Calculations on the (211) face of L12 Pt3Ti with DFT-r2SCAN yield an E_surf of 2.27 J m-2.
Calculations on the (001) face of chromium gold silicide (Cr3Au2Si6) [Immm] (another cut, no spin) with DFT-r2SCAN yield an E_surf of 1.17 J m-2.
With DFT-PBEsol, we obtain for the (210) face of half-Heusler CoSnTa (no spin) an E_surf of 2.67 J m-2.
Calculations on the (221) surface of TiRe [Pm-3m] with DFT-r2SCAN yield an E_surf of 3.14 J m-2.
Calculations on the (101) surface of Zr15Ag2Hg2Sb [P42/m] with r2SCAN+rVV10 yield an E_surf of 2.02 J m-2.
With DFT-r2SCAN, we obtain for the (11-1) face of silver(I) selenide [P21/c] an E_surf of 0.29 J m-2.
Calculations on the (001) face of zavaritskite (bismuth oxide fluoride) with DFT-r2SCAN yield an E_surf of 0.22 J m-2.
Calculations on the (2-1-16) surface of NdMg2SbO6 [R-3] with DFT-r2SCAN yield an E_surf of 1.21 J m-2.
With DFT-r2SCAN, we obtain for the (100) face of intermetallic YScCu4 [F-43m] an E_surf of 1.30 J m-2.
With r2SCAN+rVV10, we obtain for the (110) face of As2SiSr [I-42d] an E_surf of 0.69 J m-2.
Calculations on the (0001) face of indium tungsten selenide (In3W4Se11) [P-3] with r2SCAN+rVV10 yield an E_surf of 0.19 J m-2.
Calculations on the (001) surface of K4Li3Tl2Ga3F18 [Immm] with DFT-r2SCAN yield an E_surf of 0.44 J m-2.
With r2SCAN+rVV10, we obtain for the (101) face of thiogallate-type cadmium aluminum sulfide (remark: may be polar) an E_surf of 0.75 J m-2.
With DFT-r2SCAN, we obtain for the (01-12) face of magnesium zirconium nitride (MgZr2N3) [P-3m1] an E_surf of 1.38 J m-2.
Calculations on the (10-11) face of titanium molybdenum carbide (Ti3MoC4) [P63/mmc] with DFT-r2SCAN yield an E_surf of 2.95 J m-2.
With r2SCAN+rVV10, we obtain for the (100) face of lithium barium aluminum nitride (LiBaAl3N4) [I41/a] an E_surf of 1.24 J m-2.
Calculations on the (100) face of sodium tungsten oxide (NaWO3) [C2/m] with DFT-r2SCAN yield an E_surf of 0.45 J m-2.
With DFT-r2SCAN, we obtain for the (0001) face of yttrium zirconium nitride (Y7Zr8N16) [R-3m] an E_surf of 0.63 J m-2.
Calculations on the (100) surface of YAlO3 [Pnma] with DFT-r2SCAN yield an E_surf of 1.68 J m-2.
With DFT-r2SCAN, we obtain for the (001) face of Al7As16CdGa7Pb [C2] (remark: may be polar) an E_surf of 0.74 J m-2.
Calculations on the (110) face of intermetallic VGaAl2 [I4/mmm] with r2SCAN+rVV10 yield an E_surf of 2.01 J m-2.
Calculations on the (001) face of Ruddlesden-Popper distrontium titanate with DFT-r2SCAN yield an E_surf of 0.76 J m-2.
Calculations on the (331) face of magnesium zinc sulfide (MgZn3S4) [P-43m] with r2SCAN+rVV10 (remark: may be polar) yield an E_surf of 0.90 J m-2.
Calculations on the (311) face of platinum copper telluride (Pt6CuTe) [Fm-3m] with r2SCAN+rVV10 yield an E_surf of 1.20 J m-2.
With DFT-r2SCAN, we obtain for the (101) face of BPSi2 [I-42d] an E_surf of 1.82 J m-2.
Calculations on the (111) face of Cs3Ge7La8Se9 [Cm] with DFT-r2SCAN yield an E_surf of 0.37 J m-2.
With r2SCAN+rVV10, we obtain for the (001) face of C14Rb2Te3 [P1] an E_surf of 0.10 J m-2.
With DFT-r2SCAN, we obtain for the (310) face of barium hafnium titanium oxide (Ba4HfTi3O12) [I4mm] an E_surf of 1.19 J m-2.
Calculations on the (21-31) surface of Ca3GeTe4 [R3m] with r2SCAN+rVV10 yield an E_surf of 0.55 J m-2.
Calculations on the (100) face of AlBeLiSe4Zn [Pc] with r2SCAN+rVV10 yield an E_surf of 0.57 J m-2.
Calculations on the (120) face of barium monouranate [Pbcm] with DFT-r2SCAN yield an E_surf of 0.85 J m-2.
Calculations on the (001) face of cesium praseodymium osmium iodide (Cs4Pr6OsI13) [C2/m] with r2SCAN+rVV10 yield an E_surf of 0.19 J m-2.